Simulation summary

With ωB97X-D3(BJ), we obtain for gaseous CH2=CMeCOOMe⁺ (doublet, cation of: methyl methacrylate) a min. signed Hirshfeld charge on one CH3 unit of 0.22 e, a highest q_Hirshfeld among the CH3 groups of 0.28 e, a lowest net atomic charge on O from Hirshfeld population analysis of -0.12 e, a maximum O partial atomic charge (Hirshfeld) of -0.07 e, a lowest Hirshfeld charge on any C atom not bonded to H of 0.11 e and a most positive charge from Hirshfeld population analysis among carbon atoms carrying no hydrogen of 0.25 e. With ωB97X-D3(BJ), we obtain for gaseous NHiPr⁻ (singlet, anion of: isopropylaminyl radical) a min. signed Hirshfeld charge on one CH3 unit of -0.15 e, a highest q_Hirshfeld among the CH3 groups of -0.13 e, a Hirshfeld charge of the CH group of -0.13 e and a Hirshfeld charge of the NH group of -0.59 e. With ωB97X-D3(BJ), we obtain for gaseous acnac⁻ (singlet, anion of: the neutral radical of the 4-methylamino-3-penten-2-onato ligand) a min. signed Hirshfeld charge on one CH3 unit of -0.06 e, a highest q_Hirshfeld among the CH3 groups of -0.03 e, a Hirshfeld charge q(N) of -0.32 e, a lowest Hirshfeld charge on any C atom not bonded to H of 0.00 e, a most positive charge from Hirshfeld population analysis among carbon atoms carrying no hydrogen of 0.03 e and a Hirshfeld charge of the CH group of -0.20 e. Calculations on gaseous i-C4H10⁺ (doublet, cation of: isobutane) with ωB97X-D3(BJ) yield a min. signed Hirshfeld charge on one CH3 unit of 0.20 e, a highest q_Hirshfeld among the CH3 groups of 0.39 e, a Hirshfeld charge of the CH group of 0.20 e, a minimum Hirshfeld spin population of an individual CH3 moiety of 0.12, a maximum Hirshfeld spin population on a single CH3 group of 0.48 and a Hirshfeld spin density on the CH group of 0.29. With ωB97X-D3(BJ), we obtain for gaseous tBuNH2 (name: tert-butylamine) a min. signed Hirshfeld charge on one CH3 unit of -0.01 e, a highest q_Hirshfeld among the CH3 groups of 0.01 e, a Hirshfeld charge on the C atom not bonded to H of 0.02 e and a Hirshfeld charge of the NH2 group of -0.05 e. Calculations on gaseous SiMe2(OSiMe3)2⁺ (doublet, cation of: octamethyltrisiloxane) with ωB97X-D3(BJ) yield a min. signed Hirshfeld charge on one CH3 unit of -0.07 e, a highest q_Hirshfeld among the CH3 groups of 0.29 e, a lowest net atomic charge on Si from Hirshfeld population analysis of 0.45 e, a maximum Si partial atomic charge (Hirshfeld) of 0.56 e, a lowest net atomic charge on O from Hirshfeld population analysis of -0.35 e and a maximum O partial atomic charge (Hirshfeld) of -0.32 e. With ωB97X-D3(BJ), we obtain for gaseous C5Me5 (name: pentamethylcyclopentadienyl radical) a min. signed Hirshfeld charge on one CH3 unit of 0.01 e, a highest q_Hirshfeld among the CH3 groups of 0.05 e, a lowest Hirshfeld charge on any C atom not bonded to H of -0.07 e, a most positive charge from Hirshfeld population analysis among carbon atoms carrying no hydrogen of 0.02 e, a minimum Hirshfeld spin population of an individual CH3 moiety of -0.01 and a maximum Hirshfeld spin population on a single CH3 group of 0.08.